Within r2SCAN, monoclinic Sr₄Ni₂AgAuAl₈ in Cm is found to have a density of states within about 0.4 eV of the Fermi energy of 0.437 states/eV per atom and an alloy formation enthalpy from the Amm2 parent compounds Sr₂NiAuAl₄ and Sr₂NiAgAl₄ of 0.569 meV per atom.
Within PET-MAD-S 1.6 (machine-learned potential), the (110) face of tetragonal La₃ScZn₄ in P4/mmm (4.9 Å thick film) is found to have a surface energy per unit area of 0.90 J/m^2.
Within r2SCAN+SOC, monoclinic SrAg₃Ga₂ in C2/m is found to have a density of states within about 0.4 eV of the Fermi energy of 0.423 states/eV per atom.
A neutral oxygen self-interstitial (Oᵢ) in tetragonal LiSr₂AgO₄ in P4/mmm (supercell size: 32 atoms, reference: pure elements) was studied in PBEsol, where its defect formation enthalpy ΔH_f equals 0.70 eV.
Ga5AlP5Sb in Pmm2 was studied in r2SCAN, where its formation energy per atom equals -0.45 eV atom⁻¹.
Within HISS, the (112̄0) face of rhombohedral YCo₂Zn in R3m (8.0 Å thick film) is found to have a magnetic moment per atom of 0.81 μB per atom.
Within r2SCAN, the (100) surface of Ag3Cu4 in I4/mmm (4.2 Å film) is found to have a surface energy per unit area of 1.39 J/m^2.
A neutral magnesium-site vacancy (VMg) in rhombohedral BaMgS₂O₈ in R3̄ (48-atom simulation cell) was studied in PBEsol, where its net spin magnetization integrated over the cell equals 2 Bohr magnetons and its largest atomic spin magnetic moment equals 0.097 Bohr magnetons.